DFT results

Formula; Symmetry; Theory; Result
Ba6 Mg1 Sr3; P21/m; r2SCAN; "mean Bader basin volume (Ba) 53.3 Å³; mean Bader basin volume (Sr) 60.5 Å³; mean Bader basin volume (Mg) 72.9 Å³"
Bi1 Cs3 F7; Cm; r2SCAN; "mean Bader basin volume (Cs) 36.8 Å³; mean Bader basin volume (Bi) 14.2 Å³; mean Bader basin volume (F) 17.2 Å³"
Bi2 K3 Np1 S6; C2/m; r2SCAN+rVV10; "mean Bader basin volume (K) 20.9 Å³; mean Bader basin volume (Bi) 22.3 Å³; mean Bader basin volume (Np) 21.4 Å³; mean Bader basin volume (S) 32.4 Å³"
Cs3 Lu1 O8 V2; P21/m; r2SCAN; "mean Bader basin volume (Cs) 33.4 Å³; mean Bader basin volume (Lu) 12.1 Å³; mean Bader basin volume (V) 7.3 Å³; mean Bader basin volume (O) 17.0 Å³"
Ca2 In1 Li1 O4; P2/m; r2SCAN; "mean Bader basin volume (Li) 3.4 Å³; mean Bader basin volume (Ca) 11.1 Å³; mean Bader basin volume (In) 12.2 Å³; mean Bader basin volume (O) 15.1 Å³"
Hf2 Sc3 Zr1; P21/m; r2SCAN; "mean Bader basin volume (Sc) 15.1 Å³; mean Bader basin volume (Hf) 33.4 Å³; mean Bader basin volume (Zr) 28.6 Å³"
Ag1 S3 Sr1 Y1; Pnma; r2SCAN; "mean Bader basin volume (Ag) 18.9 Å³; mean Bader basin volume (Sr) 19.2 Å³; mean Bader basin volume (Y) 14.5 Å³; mean Bader basin volume (S) 28.8 Å³"
Hg1 Rb1 Te2 Tl1; P2/c; r2SCAN+rVV10; "mean Bader basin volume (Rb) 31.3 Å³; mean Bader basin volume (Tl) 32.7 Å³; mean Bader basin volume (Hg) 28.6 Å³; mean Bader basin volume (Te) 48.8 Å³"
Cd3SiO5 (tricadmium silicate); P4/nmm; r2SCAN; "mean Bader basin volume (Cd) 15.0 Å³; mean Bader basin volume (Si) 2.8 Å³; mean Bader basin volume (O) 13.8 Å³"
F5 Ge2 O1; C2/m; r2SCAN; "mean Bader basin volume (Ge) 7.7 Å³; mean Bader basin volume (O) 11.7 Å³; mean Bader basin volume (F) 12.8 Å³"
Cu3 Ga1 Zr2; Fmmm; r2SCAN; "mean Bader basin volume (Zr) 14.6 Å³; mean Bader basin volume (Cu) 16.0 Å³; mean Bader basin volume (Ga) 17.7 Å³"
Cl2 Cu1 N4 S4; Pnma; r2SCAN+rVV10; "mean Bader basin volume (Cu) 10.4 Å³; mean Bader basin volume (N) 15.6 Å³; mean Bader basin volume (S) 17.9 Å³; mean Bader basin volume (Cl) 27.0 Å³"
Mn3 Nb1 Pt12; P4/mmm; r2SCAN; "mean Bader basin volume (Nb) 11.3 Å³; mean Bader basin volume (Mn) 9.7 Å³; mean Bader basin volume (Pt) 16.8 Å³"
Ir1 Pt1 Ti6; Pm-3; r2SCAN; "mean Bader basin volume (Ti) 11.8 Å³; mean Bader basin volume (Ir) 28.3 Å³; mean Bader basin volume (Pt) 27.5 Å³"
Ga1 Ir2 La1 P1; P4/nmm; r2SCAN; "mean Bader basin volume (La) 19.1 Å³; mean Bader basin volume (Ir) 20.5 Å³; mean Bader basin volume (Ga) 13.9 Å³; mean Bader basin volume (P) 14.2 Å³"
As1 Fe1 Se1; Pmn21; r2SCAN; "mean Bader basin volume (Fe) 10.7 Å³; mean Bader basin volume (As) 18.2 Å³; mean Bader basin volume (Se) 19.9 Å³"
Ba1 F1 S2 Sb1; P4/nmm; r2SCAN; "mean Bader basin volume (Ba) 23.4 Å³; mean Bader basin volume (Sb) 23.5 Å³; mean Bader basin volume (S) 29.6 Å³; mean Bader basin volume (F) 14.1 Å³"
Al1 Fe1 Zr1; Imma; r2SCAN; "mean Bader basin volume (Zr) 15.8 Å³; mean Bader basin volume (Fe) 18.8 Å³; mean Bader basin volume (Al) 14.0 Å³"
F8 Fr1 Tc1; P4/nmm; r2SCAN; "mean Bader basin volume (Fr) 39.1 Å³; mean Bader basin volume (Tc) 7.4 Å³; mean Bader basin volume (F) 14.6 Å³"
RbGdMo2O8 (rubidium gadolinium bis(molybdate)); P-3m1; r2SCAN; "mean Bader basin volume (Rb) 26.8 Å³; mean Bader basin volume (Gd) 15.1 Å³; mean Bader basin volume (Mo) 11.6 Å³; mean Bader basin volume (O) 20.1 Å³"
SrCaB2O5; Pbca; r2SCAN; "mean Bader basin volume (Sr) 17.3 Å³; mean Bader basin volume (Ca) 11.5 Å³; mean Bader basin volume (B) 1.6 Å³; mean Bader basin volume (O) 16.2 Å³"
C13H10IN3O7; P-1; r2SCAN+rVV10; "mean Bader basin volume (C) 9.7 Å³; mean Bader basin volume (H) 4.6 Å³; mean Bader basin volume (O) 15.9 Å³; mean Bader basin volume (N) 8.9 Å³; mean Bader basin volume (I) 47.0 Å³"
Ag1 F8 K1 Pd2; P2/m; r2SCAN; "mean Bader basin volume (K) 18.1 Å³; mean Bader basin volume (Ag) 19.0 Å³; mean Bader basin volume (Pd) 13.5 Å³; mean Bader basin volume (F) 15.2 Å³"
Ag7 Ba2 Zn2; C2/m; r2SCAN; "mean Bader basin volume (Ba) 28.9 Å³; mean Bader basin volume (Ag) 24.1 Å³; mean Bader basin volume (Zn) 18.7 Å³"